crystal; space group; system; method; remark; result
Ag3InO2; Cmce; -1% (100) biaxial strain; PET-OMat-S (machine-learned potential); doubtful: it relaxed to a cell whose proportions differ from the given one's by over 8%; "elastic strain energy 0.431 meV atom⁻¹; mean in-plane normal stress in the tension-positive convention -0.283 GPa"
β-CSi; -; uniaxial [001] strain of -0.5%; PET-OMAD-S (machine-learned potential); -; "elastic strain energy 0.228 meV atom⁻¹; σ (uniaxial, tension positive) -1.447 GPa"
GeO6Si2; C222; uniaxial strain ∥ [100]: +1.6%, transverse dimensions constant; MACE-MPA-0 (machine-learned potential); -; "elastic strain energy 2.260 meV atom⁻¹; σ (uniaxial, tension positive) 3.035 GPa"
AlGaIn2N4; Cm; +1.5% shear, axes [010] and [100]; GFN1-xTB (tight binding); -; "elastic strain energy 0.329 meV atom⁻¹; shear stress 0.478 GPa"
AsIn5N2P2; I-4m2; -1% (001) biaxial strain; PBEsol; -; "elastic strain energy 1.437 meV atom⁻¹; mean in-plane normal stress in the tension-positive convention -1.013 GPa"
β-Ge3N4; -; uniaxial [0001] strain of -1.5%; PBE; -; "elastic strain energy 3.368 meV atom⁻¹; σ (uniaxial, tension positive) -5.423 GPa"
AgCo7O8; R-3m; uniaxial [0001] strain of -1.5%; CHGNet 0.3.0 (machine-learned potential); doubtful: it relaxed to a cell whose proportions differ from the given one's by over 8%; "elastic strain energy 0.446 meV atom⁻¹; σ (uniaxial, tension positive) -0.985 GPa"
BaCo2AsPO8; R3; -1% biaxial strain in the (0001) plane; PET-OMat-S (machine-learned potential); -; "elastic strain energy 1.548 meV atom⁻¹; mean in-plane normal stress in the tension-positive convention -1.930 GPa"